Simulation summary

Crystal, Space group, Case, Theory, Result
CoRuBr₆, "C2, #5", -, r²SCAN+U, average volume per atom 29 A^3/atom
Rb₅Ni₄O₉, "Imm2, #44", species: Rb, r²SCAN, energy given off on taking up solid Rb 1.64 eV per Rb atom; relative mass increase Δm/m0 for the first Rb uptake step 21.2 %